Calculated properties

With optB88-vdW, we obtain for Zn7Se2S4Te (Cm, monoclinic) (remark: doubtful: it includes the strain energy of another functional's geometry) a formation energy referenced to the Imm2 phases of Zn7Se6Te and Zn7S6Te of 5.489 meV/atom. With PBEsol+D3(BJ), we obtain for Zn7Se4S2Te (Cm) (remark: doubtful: it includes the strain energy of another functional's geometry) a formation energy referenced to the Imm2 phases of Zn7Se6Te and Zn7S6Te of 1.639 meV/atom.